Computed values

r2SCAN+rVV10 run on CuIn5Se8 (F-43m), at 300 K finished: median MFP of heat-carrying phonons = 81 nm, median group velocity vg of the heat carriers = 2.2 km s⁻¹, median phonon lifetime (heat-carrying modes) = 36 ps
r2SCAN run on MgInGaF6 (P312) finished: electronic contribution to the dielectric constant = 2.43, phonon contribution to the static permittivity = 9.63, refractive index (RI) = 1.56, birefringence = 0.012, sub-bandgap reflectance = 0.048, αe = 10.9 Å³ per formula unit